Simulation summary

| Crystal | Space group | Case | Method | Remark | E_form [eV atom⁻¹] |
|---|---|---|---|---|---|
| cubic Pb2RuBiO6 | Fm-3m, cubic | - | r2SCAN+rVV10 | doubtful: it includes the strain energy of another functional's geometry | -1.17 |
| C2H8CdI2N4S2 | P21/c | - | PBEsol+D3(BJ) | doubtful: it includes the strain energy of another functional's geometry | -0.44 |
| orthorhombic TaV3Ge8 | Immm, orthorhombic | - | SOGGA11 | doubtful: it includes the strain energy of another functional's geometry | -0.23 |
| tetragonal ScRh2PtB | P4/mmm, tetragonal | - | r²SCAN | - | -0.85 |
| monoclinic HfZrTiN3 | P21/m, monoclinic | - | PET-MAD-S 1.6 (machine-learned potential) | - | -1.94 |
| Cu2InSn | Cmmm | - | r²SCAN | - | 0.22 |
| hexagonal Mg7Ga | P-6m2, hexagonal | - | r²SCAN | - | -0.02 |
| Sr2MgPb3 | Cm | - | r²SCAN | - | -0.52 |
| SrPd3Au2 | P6/mmm | - | HSE06 | doubtful: it includes the strain energy of another functional's geometry | -0.55 |
| cubic CsGaCl3 | Pm-3m, cubic | initialized in the P1 phase | GGA-PBEsol | - | -1.47 |
| hexagonal PtCu6Pb | P-6m2, hexagonal | - | r2SCAN-L | doubtful: it includes the strain energy of another functional's geometry | 0.06 |
| Ru5Ir | Amm2 | - | r²SCAN | doubtful: it includes the strain energy of another functional's geometry | -0.03 |
| tetragonal Ta6ON5 | I4/mmm, tetragonal | - | HSE06 | doubtful: it includes the strain energy of another functional's geometry | -1.02 |
| cubic Pd7Hg | Fm-3m, cubic | - | PET-MAD-S 1.6 (machine-learned potential) | - | -0.06 |
| cubic PtSe2 (platinum(IV) selenide) | Pa-3, cubic | - | rev-vdW-DF2 | - | -0.21 |
| Cr2Pt3 | I4/mmm | - | GGA-PBEsol | - | -0.20 |
| orthorhombic Mn3SnN | Cmcm, orthorhombic | - | GGA-PBEsol | - | -0.15 |
| tetragonal HfNi8 | I4/mmm, tetragonal | - | r²SCAN | - | -0.15 |
| hexagonal MnNi3 | P63/mmc, hexagonal | - | PET-OMat-S (machine-learned potential) | - | -0.10 |
| Cs2TcF6 | P-3m1 | - | revTPSS | doubtful: it includes the strain energy of another functional's geometry | -2.38 |
| trigonal Pb2MnO3 | P-3m1, trigonal | - | GGA-PBEsol | - | -1.04 |
| rhombohedral PtZr2S3Se3 | R3, rhombohedral | - | r2SCAN+D3(BJ) | - | -1.22 |
| trigonal In2B2P3As | P3m1, trigonal | - | OFR2 | - | 0.01 |
| monoclinic Pb3Zn4Te7 | Cm, monoclinic | - | LDA | doubtful: it includes the strain energy of another functional's geometry | -0.20 |
| monoclinic ordered Cs0.4Na0.6Br | C2/m, monoclinic | - | LDA | doubtful: it includes the strain energy of another functional's geometry | -1.87 |
| orthorhombic aluminium tungstate | - | - | GGA-PBEsol | - | -2.44 |
| tetragonal AlAsS4 | I-4, tetragonal | - | PET-OMat-S (machine-learned potential) | - | -0.41 |
| tetragonal PbSnZnTe3 | I4mm, tetragonal | - | MS-PBEl | - | -0.20 |
| tetragonal Cu4UO5 | I4/m, tetragonal | - | r2SCAN+D4 | - | -1.40 |
| rhombohedral Hf2PtS6 | R-3, rhombohedral | - | r2SCAN+D3(BJ) | - | -1.35 |
| hexagonal YSe (yttrium monoselenide) | P63mc, hexagonal | - | GGA-PBEsol | - | -1.28 |
| C12H12N2Te2 | P-1 | - | rVV10 | - | -0.03 |